Computed values

Within r2SCAN, a sheet of CrCoS2Br2 (remark: doubtful: it includes the strain energy of another functional's geometry) is found to have a mixing energy relative to isostructural CrSBr and CoSBr sheets of 30.44 meV atom⁻¹.